Computed values

Sc2Ni2Si in C2/c, (010) surface, 5.0 Å film by AM05 (remark: doubtful: it includes the strain energy of another functional's geometry) -> surface energy σ 2.02 J m⁻²
silver selenate in No. 70, silver-site zinc (ZnAg), 1 out of 8 by DFT-HSE06 (remark: doubtful: it includes the strain energy of another functional's geometry) -> substitution energy -0.30 eV
(11-20) CdAlAsSe surface in No. 160, 8.2 Å thick by DFT-HSE06 -> surface energy σ 0.48 J m⁻²
Ge3Bi2S6 in Cm, As substituting for S (site 3 of 6), 1 in 18 by HSEsol -> electronic DOS in a window of about ±0.4 eV centered on the Fermi energy 0.127 states/eV per atom
(010) MgCuInTe3 surface in No. 8, 4.4 Å thick by DFT (LDA) -> theoretical VBM–CBM gap 1.36 eV
Pt3Te8 in No. 148 by DFT-HSE06 -> electronic DOS in a window of about ±0.4 eV centered on the Fermi energy 0.371 states/eV per atom
ε-tantalum nitride in No. 189, tantalum-site lithium (LiTa) (6-fold site), 1 out of 18 by DFT-HSE06 -> electronic DOS in a window of about ±0.4 eV centered on the Fermi energy 0.135 states/eV per atom
LaN2 in No. 139, nitrogen-site carbon (CN), 2.5% C doping by rMS-RPBEl (remark: doubtful: the cells may differ in a second way, such as a distortion that only some of them made, so their differences needn't come from the stated change) -> electronic DOS in a window of about ±0.4 eV centered on the Fermi energy 0.528 states/eV per atom
Mg3Ru2Ga3 in No. 189, ruthenium-site platinum (PtRu), 1 out of 6 by SevenNet-0 (machine-learned potential) -> substitution energy -1.01 eV
ZrO2 in P42/nmc, Pd substituting for Zr, 1 in 16 by rVV10 (remark: doubtful: it includes the strain energy of another functional's geometry) -> substitution energy 10.58 eV
BaScCuSe3 in P21/m, (010) surface, 4.0 Å film by HSEsol -> E_vac − E_CBM 2.73 eV
SrAg2Al2 in Cmme, Ge substituting for Al (4-fold site), 1 in 12 by DFT-PBEsol -> electronic DOS in a window of about ±0.4 eV centered on the Fermi energy 0.476 states/eV per atom
(0001) YZr3 surface in No. 194, 7.8 Å thick by vdW-DF2 -> electronic DOS in a window of about ±0.2 eV centered on the Fermi energy 1.737 states/eV per atom
MgTlO6I in No. 149 by DFT-r2SCAN -> length of lattice vector a 5.179 Å, cell length c 4.688 Å, mass density 6.885 g cm⁻³, average nearest-neighbour interatomic distance 1.943 Å, minimum distance between any two atoms 1.881 Å
(100) cesium copper tribromide surface in No. 139, 14.6 Å thick by DFT-HSE06 -> E_vac − E_CBM 5.93 eV
SbSe11Cl6 in No. 8, dopants on mutually distant sites by DFT (LDA) (remark: doubtful: the cells may differ in a second way, such as a distortion that only some of them made, so their differences needn't come from the stated change) -> theoretical energy gap between occupied and unoccupied states 0.154 eV
Zr2Ga in No. 194, neutral vacant zirconium site (VZr) (14-fold site), 36-site supercell by DFT-PBEsol -> electronic DOS in a window of about ±0.4 eV centered on the Fermi energy 0.876 states/eV per atom
GaAl4B3N8 in Cm, neutral Al vacancy (site 4 of 4), 32-atom cell, from the pure elements by DFT-HSE06 -> defect formation enthalpy ΔHf 8.96 eV
Hf2TiInC in No. 10, indium-site gallium (GaIn), 1 out of 6 by DFT-r2SCAN -> electronic DOS in a window of about ±0.4 eV centered on the Fermi energy 0.577 states/eV per atom
Ce2S3, (001) film, about 8 Å thick, with Te for the outermost S by PBEsol+SOC -> electronic DOS in a window of about ±0.2 eV centered on the Fermi energy 2.971 states/eV per atom, maximum spin magnetic moment on a single atom 0.820 μ_B, magnitude of the largest atomic orbital magnetic moment 0.745 μ_B
BaAs3 in No. 12 by DFT-PBEsol -> cell volume per atom 27.1 A^3/atom
(100) tetraberyllium boride surface in No. 129, 10.0 Å thick by DFT-HSE06 -> electronic DOS in a window of about ±0.2 eV centered on the Fermi energy 0.096 states/eV per atom
SrCuBi in R3m, (11-20) surface, 6.9 Å film by r²SCAN+SOC (remark: doubtful: it includes the strain energy of another functional's geometry) -> surface energy σ 0.71 J m⁻²
CaLa4Zn5 in P4/mmm, (110) surface, 5.2 Å film by DFT-PBEsol -> E_vac − EF 2.83 eV
(010) LuSeO3F surface in No. 11, 13.8 Å thick by DFT-PBEsol (remark: doubtful: the cells may differ in a second way, such as a distortion that only some of them made, so their differences needn't come from the stated change) -> E_vac − E_CBM 3.07 eV
(100) MoFeRhNi surface in No. 119, 3.6 Å thick by DFT-PBEsol -> E_vac − EF 4.80 eV
InGa5P2As4 in No. 25 by DFT-r2SCAN -> length of lattice vector a 4.000 Å, unit cell dimension b 4.001 Å, cell length c 17.07 Å
CaTi2Ga4 in No. 139 by DFT-HSE06 -> cell volume per atom 17.9 A^3/atom
PtInF6 in No. 12 by SG4 (remark: doubtful: a missing or small moment may come from starting with too little spin, or none) -> theoretical VBM–CBM gap 0.00 eV
Sr2BiF2 in I4/mmm, (101) surface, 7.8 Å film by r²SCAN+SOC (remark: doubtful) -> E_vac − EF 2.31 eV
UNi2Al3 in No. 65 by DFT-r2SCAN -> electronic DOS in a window of about ±0.4 eV centered on the Fermi energy 0.624 states/eV per atom, maximum spin magnetic moment on a single atom 2.244 μ_B
ZrSnS4 in No. 12, neutral interstitial oxygen (O_i), 36-atom supercell, referenced to the pure elements by HSE06+D3(BJ) (remark: doubtful: it includes the strain energy of another functional's geometry) -> defect formation enthalpy ΔHf -1.07 eV